Formula; Space group; System; Method; Remark; Result
Mo2SiGe3; Cm; -; GGA-PBEsol; -; "polycrystalline shear modulus in the Voigt-Reuss-Hill approximation 156.8 GPa; Young's modulus E in the Hill approximation 368.4 GPa; direction-averaged Drude plasma frequency 2.409 eV; orientationally averaged ρλ figure of merit 45.03 10⁻¹⁶ Ω m²; ν_VRH 0.175; isotropic aggregate VP 6.886 km s⁻¹"
L12 PtNi3; -; +2% biaxial strain in the (110) plane; GGA-PBEsol; without LO-TO splitting; highest phonon wavenumber at q = 0 (without LO–TO splitting) 263 1/cm
calcium hexafluoroplumbate(IV); Fm-3m, No. 225; at 8 GPa; GGA-PBEsol; -; theoretical E_gap 4.36 eV
mercury monoxide; R3m, No. 160; on the lattice of CdO; PET-OMAD-S (machine-learned potential); without LO-TO splitting; highest phonon wavenumber at q = 0 (without LO–TO splitting) 397 1/cm